## NiAg5In4 (C2/m)
r2SCAN results
average Ag-site bond length (first coordination sphere): 2.876 Å

## Ag$_2$C$_2$N$_2$SeS (Pm)
PBEsol results
average Ag-site bond length (first coordination sphere): 2.152 Å

## Ba$_2$Ca$_2$Ag$_4$BiSb$_3$ (Cm)
PBEsol results
average Ag-site bond length (first coordination sphere): 2.913 Å

## Sr$_2$YScAg$_4$Zn$_4$ (C2/m)
r2SCAN results
remark: doubtful: the result may have an error that comes from the set-up or the analysis
average Ag-site bond length (first coordination sphere): 2.792 Å